Calculated properties

1. RuSi in Pm-3m, No. 221, compressed along the [111] axis, cell otherwise free to relax: r2SCAN transverse strain ε_⊥ orthogonal to [1-10] and the load under an applied compressive strain of 0.8% 0.3 %, transverse strain ε_⊥ orthogonal to [1-10] and the load under an applied compressive strain of 2% 0.8 %, transverse strain ε_⊥ orthogonal to [1-10] and the load under an applied compressive strain of 4% 1.6 %, transverse strain ε_⊥ orthogonal to [1-10] and the load under an applied compressive strain of 6% 2.3 %, transverse strain ε_⊥ orthogonal to [1-10] and the load under an applied compressive strain of 8% 3.0 %, transverse strain ε_⊥ orthogonal to [1-10] and the load under an applied compressive strain of 10% 3.7 %
2. SiO₂/Si(001), Si dangling bond (backed by three Si, a centre of the Pb family) near the interface, 0.9 Å into the Si from interface 1, total charge 0, reaction: Si-F + H2O → Si-OH + HF: r2SCAN+rVV10 (remark: one path at one site in one model; the reactants have a lower arrangement; not checked against measurements) E(initial) w.r.t. isolated passivated site (q = 0) + gas-phase H₂O -0.02 eV
3. HfZrO4 in Pc, Sc on Hf's site next to Ti on Hf's site, polar orthorhombic phase, Hf and Zr in alternate (001) planes, charge 0, spin 1/2, about C1 symmetry, nucleus: Zr with 7 O at 2.03 to 2.26 Å, 3.16 Å from the atom with the most spin: r2SCAN on HSE06 geometries (remark: hardly checked against measurements for such a metal; a lower, rearranged state exists; the isotropic part lacks core polarization; in a test radical the isotropic part was over 25% off the all-electron value) ⁹¹Zr anisotropic hyperfine coupling constant b (A∥ = a + 2b) -0.32 MHz
4. AB thermal ALD cycle for Cu on Cu(111) with A = Cu(P(CH₃)₃)Cp and B = N₂O, doses: 10 Pa for 2 s then 100 Pa for 10 s, with 5 s purges: a mean-field microkinetic model on r2SCAN+rVV10//rev-vdW-DF2 (worse than guessing on published processes) (remark: this model missed its lab check; the precursor already loosens a ligand as it lands; the model has no sink for the precursor's carbon, so any that stays limits growth; saturation is unsure, as dense layers rebuild the surface; self-limited growth) net Cu atom uptake per ALD cycle at 400 °C 6.0 atoms/nm²
5. Si, Se_Si-Se_Si associate, minimum-energy configuration at every charge state: HSE06 (remark: a charge isn't stable at this strain) (+1/0) transition level above the valence band maximum under +2% biaxial (001) in-plane strain, for the lowest-energy orientation 0.800 eV
6. amorphous Ga2O3, Ga atom (bonded to 4 O at 1.82 to 1.86 Å) (the higher in coupling of 2 such), defect-free, quenched sample 8: LAK on r2SCAN geometries (remark: such values missed their lab check; a learned potential made the glass) NQCC C_Q for Ga-71 -11.5 MHz
7. amorphous SiCN:H dielectric whose H atomic fraction is 21% (represented by Si₄₆N₃₂C₂₆H₂₈), reaction Si-C + H2 → Si-H + H-C of one molecule with one Si-C bond, site selected as typical, Si–C distance 1.91 Å, first shell of 2 N and 2 C for the attacked Si, 1 H and 3 Si for the leaving C, Si–C–neighbor angles 97°, 112°, 127°: rev-vdW-DF2 on r2SCAN+rVV10 geometries (remark: barely checked against measurements; the glass is a bond-switching model; other bonds change too; this glass's gap and easiest reactions may be those of defects; probably about 0.2 eV too low, to judge by coupled cluster on molecules) transition-state energy relative to the gas-phase molecule and pristine glass 2.72 eV, reaction barrier measured from the molecule's most stable state beside the bond 2.79 eV
8. Ta₃N₅ in the amorphous state, reaction Ta-N + H2S → Ta-SH + H-N of one molecule with one Ta-N bond, single 2.06 Å bond picked for low TS energy, attacked Ta 6-fold coordinated by N, leaving N 3-fold coordinated by Ta with its other bonds at 100° and 144° to this one: PBE0-D3(BJ) on r2SCAN+rVV10 geometries (remark: a learned potential made the glass) calculated HOMO–LUMO gap at Γ of the initial molecule-free cell 3.05 eV
9. amorphous indium gallium zinc oxide with an atomic ratio of In:Ga:Zn = 1:1:4, O atom (bonded to 1 Ga and 2 Zn; 3.42 Å from the defect) at an O vacancy (charge +2; the missing O was bonded to 1 In, 1 Ga and 2 Zn; nearest metals Zn at 2.1 Å, Zn at 2.3 Å, Ga at 2.3 Å, In at 2.6 Å and Ga at 2.9 Å): r2SCAN (remark: such values missed their lab check; a learned potential made the glass) ¹⁷O C_Q 4.71 MHz, electric-field-gradient (EFG) asymmetry η 0.38
10. surface step Ru(acac)3* → Ru(acac)2* + acac* on a slab of Ru(0001) carrying 5.7 preadsorbed NH per nm², 1.59 nm² cell, acac: acetylacetonate: r2SCAN+rVV10//rev-vdW-DF2 (remark: the same calculation in rev-vdW-DF2 missed its lab check on clean surfaces' barriers; the barrier may be far too high, as the path may not begin at the reactant's lowest pose; DFT didn't follow the whole path; the clean surface's value is doubtful) transition-state destabilization relative to the clean surface, both energies referenced to the gas (positive = less stable) 1.62 eV
11. ZnInGaO₄ in R3m, No. 160, As_Ga center, ordered host, 1×10²⁰ defects per cm³ in charge state +2, excluding free-carrier scattering: PBEsol (partly with r2SCAN force constants) + T-matrix and Boltzmann transport (remark: the same calculation in r2SCAN missed its lab check on dopants that give free carriers; the real, disordered material conducts heat much less well) average phonon-defect relaxation rate 1/τ at 1.5 THz, mass mismatch only 0.0034 ns⁻¹
12. borosilicate glass with a 4:15 molar ratio of boron to silicon (model composition Si₃₀B₈O₇₂), reaction Si-O + NH3 → Si-NH2 + H-O of one molecule with one Si-O bond, site-averaged over 3 representative bonds: r2SCAN+rVV10 (remark: barely checked against measurements; the glass is a bond-switching model; probably about 0.2 eV too low, to judge by coupled cluster on molecules; at some sites it includes the molecule's move from another atom, where it may react more easily) reaction barrier measured from the molecule's most stable state beside the bond 2.02 eV
13. clean Ni(111) single-crystal surface, ordered monolayer of the carboxylic acid C3H6O2 (R-COOH → RCOO* + ½ H2, R = ethyl): r2SCAN+rVV10 on rev-vdW-DF2 geometries (remark: this kind of calculation missed its lab check) surface density that minimises the energy per adsorbed molecule (3.85, 4.81 and 5.5 compared) 4.81 molecules/nm²
14. CC(O)CCO(ads) on Ir(100): rev-vdW-DF2 minimum adsorbate–surface C–Ir distance 1.94 Å, r_max(C–C), adsorbate-internal bonds 1.53 Å, longest intra-adsorbate C-O bond length 1.21 Å
15. single Ga adatom on the Al(100) surface: RPBE (remark: the same calculation in r2SCAN+rVV10 missed its lab check on barriers) activation energy for adatom hopping along the easiest direction 0.368 eV
16. Y atom dissolved interstitially in amorphous W₃₉Si₂₃N₃₈, seeded in the largest open-volume sites and relaxed, site-averaged: PBEsol on r2SCAN geometries (remark: the same calculation in r2SCAN missed its lab check; a learned potential made the glass; a lower path may be missing; the glass settled further at some sites; single hops understate the barrier to diffusion) smallest single-jump activation barrier 2.56 eV